| formula | symmetry | functional | Sommerfeld coefficient [mJ/(mol K²)] |
|---|---|---|---|
| LiScSiAs | P4/nmm | PBEsol with the coupling to phonons | 7.76 |